DFT results

Ga4Pt6La in No. 187, Li incorporated on the Ga sublattice (Li(Ga)) (9-fold site), 1 in 12 / r²SCAN / lattice constant a 7.296 angstrom / unit-cell parameter c 3.953 angstrom / average of the 9 shortest interatomic distances from the doping site 2.540 angstrom / atomic volume change ΔΩ/Ω0 -1.091 %
ZrHfMg2N4 in No. 10, Ga incorporated on the Mg sublattice (Ga(Mg)) (site 1 of 2), 1 in 8 / r²SCAN / lattice constant a 5.429 angstrom / unit-cell edge length b 3.185 angstrom / unit-cell parameter c 5.518 angstrom / average of the 6 shortest interatomic distances from the doping site 2.211 angstrom / atomic volume change ΔΩ/Ω0 -0.989 %
Al2Fe in No. 70, Mn incorporated on the Fe sublattice (Mn(Fe)), 1 in 16 / r²SCAN (remark: doubtful) / lattice constant a 4.663 angstrom / unit-cell edge length b 7.821 angstrom / unit-cell parameter c 8.628 angstrom / average of the 10 shortest interatomic distances from the doping site 2.604 angstrom / atomic volume change ΔΩ/Ω0 4.560 %
Ga3Pd4Ca2Sb in No. 115 / r²SCAN / lattice constant a 4.384 angstrom / unit-cell parameter c 10.28 angstrom
Mg2Pt3Si in R-3m, Cu substituting for Mg, 1 in 8 / r²SCAN / lattice constant a 5.425 angstrom / unit-cell parameter c 11.21 angstrom / average of the 16 shortest interatomic distances from the doping site 3.027 angstrom / atomic volume change ΔΩ/Ω0 -0.900 %
InSc2Y3N6 in No. 10 / HSE06 / lattice constant a 4.735 angstrom / unit-cell edge length b 4.707 angstrom / unit-cell parameter c 7.503 angstrom
RbMg4Sb3 in R-3m / r²SCAN / lattice constant a 4.740 angstrom / unit-cell parameter c 38.86 angstrom
V3TaTi4C4 in No. 160 / r²SCAN / lattice constant a 5.970 angstrom / unit-cell parameter c 14.45 angstrom
Ga3AlP4 in P-1 / r²SCAN / lattice constant a 3.848 angstrom / unit-cell edge length b 6.662 angstrom / unit-cell parameter c 13.01 angstrom
CuFr2F5 in No. 123, O incorporated on the F sublattice (O(F)) (5-fold site), 10% O / r²SCAN (remark: doubtful: the cells may differ in a second way, such as a distortion that only some of them made, so their differences needn't come from the stated change) / lattice constant a 6.514 angstrom / unit-cell parameter c 4.271 angstrom / mean dopant–nearest-neighbour distance 1.743 angstrom / atomic volume change ΔΩ/Ω0 0.551 %
GaCrTa in No. 12 / r²SCAN / lattice constant a 8.533 angstrom / unit-cell edge length b 5.036 angstrom / unit-cell parameter c 4.878 angstrom
Sn2TaHf2Se10 in No. 12 / r²SCAN+D3(BJ) / lattice constant a 14.06 angstrom / unit-cell edge length b 3.720 angstrom / unit-cell parameter c 14.66 angstrom
AlGa3Se3S in No. 186, Ge incorporated on the Al sublattice (Ge(Al)), 1 in 6 / r²SCAN+D3(BJ) / lattice constant a 3.717 angstrom / unit-cell parameter c 31.93 angstrom / average of the 4 shortest interatomic distances from the doping site 2.539 angstrom / atomic volume change ΔΩ/Ω0 0.273 %
PdNb3S6 in No. 148 / r²SCAN / lattice constant a 5.918 angstrom / unit-cell parameter c 18.33 angstrom / mass density 5.175 g/cm3 / nearest-neighbor distance averaged over all atoms 2.468 angstrom / shortest nearest-neighbor distance 2.461 angstrom
PdPt6Ca3B2 in No. 12, Al incorporated on the Pt sublattice (Al(Pt)), 1 in 18 / r²SCAN / lattice constant a 9.445 angstrom / unit-cell edge length b 5.525 angstrom / unit-cell parameter c 8.198 angstrom / average of the 2 shortest interatomic distances from the doping site 2.406 angstrom / atomic volume change ΔΩ/Ω0 0.108 %
Cr in Pm-3n, Ti substituting for Cr (14-fold site), 1 in 32 / r²SCAN / lattice constant a 4.526 angstrom / average of the 14 shortest interatomic distances from the doping site 2.661 angstrom / atomic volume change ΔΩ/Ω0 1.135 %
Ge5Si in No. 10, C incorporated on the Si sublattice (C(Si)), 1 in 8 / r²SCAN / lattice constant a 6.838 angstrom / unit-cell edge length b 3.950 angstrom / unit-cell parameter c 9.685 angstrom / average of the 4 shortest interatomic distances from the doping site 2.100 angstrom / atomic volume change ΔΩ/Ω0 -2.157 %
Zr2Mo3Si4 in P21/c / r²SCAN / lattice constant a 6.701 angstrom / unit-cell edge length b 6.739 angstrom / unit-cell parameter c 6.594 angstrom
Zn5Te2SSe2 in No. 1, P incorporated on the Te sublattice (P(Te)) (site 2 of 2), 25% P / r²SCAN / lattice constant a 5.729 angstrom / unit-cell edge length b 6.976 angstrom / unit-cell parameter c 7.008 angstrom / average of the 4 shortest interatomic distances from the doping site 2.318 angstrom / atomic volume change ΔΩ/Ω0 -3.675 %
AlIn7Ba2 in No. 21 / r²SCAN / lattice constant a 6.983 angstrom / unit-cell edge length b 6.993 angstrom / unit-cell parameter c 12.05 angstrom
Sn2OF5 in No. 12, Se incorporated on the O sublattice (Se(O)), 1 in 4 / r²SCAN / lattice constant a 9.378 angstrom / unit-cell edge length b 6.949 angstrom / unit-cell parameter c 8.474 angstrom / average of the 3 shortest interatomic distances from the doping site 2.532 angstrom / atomic volume change ΔΩ/Ω0 6.393 %
wolframite-type ScTaO4 in P2/c, Y substituting for Sc, 1 in 4 / r²SCAN / lattice constant a 4.878 angstrom / unit-cell edge length b 5.696 angstrom / unit-cell parameter c 5.155 angstrom / average of the 6 shortest interatomic distances from the doping site 2.242 angstrom / atomic volume change ΔΩ/Ω0 2.411 %
CuLaO3 in No. 167, Mg incorporated on the La sublattice (Mg(La)), 25% Mg / r²SCAN / lattice constant a 5.386 angstrom / unit-cell parameter c 13.20 angstrom / average of the 9 shortest interatomic distances from the doping site 2.491 angstrom / atomic volume change ΔΩ/Ω0 -3.476 %
AlGa2InAs4 in No. 25, Pb incorporated on the In sublattice (Pb(In)), 1 in 4 / r²SCAN / lattice constant a 4.096 angstrom / unit-cell edge length b 8.191 angstrom / unit-cell parameter c 11.68 angstrom / average of the 4 shortest interatomic distances from the doping site 2.757 angstrom / atomic volume change ΔΩ/Ω0 1.499 %